W2ZnCaO8 [I-4]; HSE06 (remark: doubtful: the cell and its end members may not have kept one structure); mixing enthalpy with respect to I41/a CaWO4 and I41/a ZnWO4 33.33 meV/atom